First-principles data

With r2SCAN+rVV10, we obtain for a Cd3Te2Se(010) slab (Cc) (top layer Cd, then Te, from the bulk band edges) an ionization energy of 5.6 eV.

Calculations on the (011) surface of FeB2O4 (P-1) (ending in B over 2 O, from the bulk band edges) with r2SCAN+U yield an ionization energy of 5.6 eV.

With r2SCAN+U, we obtain for a BaY2NiO5(100) slab (Immm) (top layer BaY2NiO5, then BaY2NiO5, from the bulk band edges) an ionization energy of 4.0 eV.

With r2SCAN+rVV10, we obtain for the (100) surface of Ga3AlSb4 (P-43m) (ending in half a plane of Ga over 2 Sb, from the bulk band edges) an ionization energy of 4.6 eV.